Calculated properties

* InCu2Ga (space group P4/mmm, #123): r2SCAN cell volume per atom 15.3 Å^3/atom
* SnZnSSe (space group P3m1, #156), 2D sheet, 1 monolayer: r²SCAN+rVV10 computed bandgap energy 1.97 eV
* In5AlN4As2 (space group P3m1, #156), neutral nitrogen vacancy (VN) (site 1 of 4), 36-atom supercell: PBEsol near-Fermi-level density of states (DOS, window half-width ≈ 0.4 eV) 0.251 states/eV per atom
* Tl2ZnSiTe4 (space group I-42m, #121): r2SCAN lattice parameter along the a axis 8.573 Å, c-axis length 6.825 Å
* CaYAu2Ga4 (space group Amm2, #38): OFR2 near-Fermi-level density of states (DOS, window half-width ≈ 0.4 eV) 0.280 states/eV per atom
* LaRhAl2 (space group Cmcm, #63): r2SCAN lattice parameter along the a axis 4.277 Å, b lattice parameter 10.61 Å, c-axis length 7.295 Å, crystal density 5.937 g/cm^3, average nearest-neighbor distance 2.622 Å, minimum interatomic distance 2.566 Å
* Sn6SSe5 (space group C2/m, #12), (010) slab, 6.3 Å thick film: r2SCAN surface energy per unit area 0.49 J m⁻²
* Sr2Pd2Ag (space group P4/mbm, #127): r²SCAN+rVV10 near-Fermi-level density of states (DOS, window half-width ≈ 0.4 eV) 0.425 states/eV per atom
* SrCuBiSe3 (space group P-1), neutral Xe interstitial, 36-atom cell: HSE06 computed largest energy gap near the Fermi level 1.323 eV, computed occupied-unoccupied gap 1.323 eV
* CsRb3Cd2Sn2 (space group Pm, #6), neutral cesium-on-rubidium antisite (CsRb) (site 1 of 3), 32-atom host supercell, chemical potentials taken from the elemental phases: r²SCAN+D3(BJ)-ATM formation enthalpy -0.01 eV
* SrAu6Si (space group R-3m, #166), (10-10) slab, 7.7 Å thick film: PBEsol surface energy per unit area 0.63 J m⁻²
* CdSiN2 (space group Pna21, #33), substitutional phosphorus impurity at the nitrogen site (PN) (site 2 of 2), sublattice concentration 1/16: r²SCAN+rVV10 substitution energy E_sub 2.39 eV
* USi3 (space group Pm-3m, #221), substitutional strontium impurity at the uranium site (SrU), sublattice concentration 1/8: r²SCAN+SOC near-Fermi-level density of states (DOS, window half-width ≈ 0.4 eV) 0.764 states/eV per atom
* BaSbP2 (space group C2/m): MACE-MPA-0 (machine-learned potential) E_f -0.57 eV/atom
* Mo2NiAl5 (space group P4/mmm, #123), substitutional rhenium impurity at the molybdenum site (ReMo) (next to 12 Al), sublattice concentration 1/8: BLYP near-Fermi-level density of states (DOS, window half-width ≈ 0.4 eV) 0.642 states/eV per atom
* LiFePb2O6 (space group R3, #146): r2SCAN (remark: doubtful: the cells may be in different spin or electronic states, so their differences needn't come from the stated change) near-Fermi-level density of states (DOS, window half-width ≈ 0.4 eV) 0.114 states/eV per atom, spin polarization near the Fermi level 98.27 %, maximum site-projected spin moment 3.972 μ_B
* HfSn3O8 (space group Cm, #8), neutral oxygen vacancy (VO) (site 8 of 8), 36-atom supercell: OFR2 computed occupied-unoccupied gap 1.176 eV
* Ta2Re2W3 (space group Cm, #8): vdW-DF-cx (remark: doubtful: it includes the strain energy of another functional's geometry) alloy formation enthalpy from the C2/m parent compounds Ta2W5 and Ta2Re5 -43.79 meV per atom
* Ca4AuAgN2 (space group Amm2, #38): r2SCAN lattice parameter along the a axis 4.905 Å, b lattice parameter 3.558 Å, c-axis length 18.22 Å, crystal density 5.150 g/cm^3, average nearest-neighbor distance 2.507 Å, minimum interatomic distance 2.387 Å
* Ca2PbI6 (space group P-31m, #162), 2D sheet, 1 monolayer: r²SCAN+D3(BJ) m_e* 0.79 m0
* TiCo8 (space group I4/mmm), (110) surface, 10.5 Å film: r2SCAN (remark: doubtful) near-Fermi-level density of states (DOS, window half-width ≈ 0.2 eV) 0.779 states/eV per atom, spin polarization near the Fermi level -57.73 %, maximum site-projected spin moment 1.883 μ_B
* PtAu4 (space group I4/m, #87), (101) slab, 6.9 Å thick film: AM05 near-Fermi-level density of states (DOS, window half-width ≈ 0.2 eV) 0.333 states/eV per atom
* MgRhF6 (space group R-3, #148): HSE06 (remark: doubtful) computed largest energy gap near the Fermi level 2.179 eV
* GaAl2B2N5 (space group Imm2, #44), (010) slab, 14.3 Å thick film: r2SCAN computed minimum direct energy gap 2.435 eV